First-principles data

Compound; Functional; Remark; Jump rate per path along the easiest diffusion direction at 250 °C [s⁻¹]; Jump rate per path along the easiest diffusion direction at 400 °C [s⁻¹]
a single Na adatom on monolayer 1T-PtSe2; transition-state theory on r2SCAN+rVV10; "this method missed its lab check on barriers; may depend on the cell and k-mesh; only a scale, as the barrier is under 3 kT"; 2.1e+11; 3.6e+11